{"compound": "non-crystalline InGaZnO₄", "system": "O atom (bonded to 1 In and 3 Zn; 2.80 Å from the defect) at an O vacancy holding one H (charge -1; as H on metal; the missing O was bonded to 3 In and 1 Zn; nearest metals In at 1.7 Å, Zn at 1.7 Å, In at 2.1 Å, In at 2.5 Å and Ga at 3.6 Å)", "method": "LAK on r2SCAN geometries", "remark": "such values missed their lab check; a learned potential made the glass; it may ionize in a larger cell; metals trap two of the electrons, and in HSE06 such forms are almost never as stable as charge +1", "¹⁷O quadrupole coupling C_Q (eQV_zz/h) [MHz]": 2.81}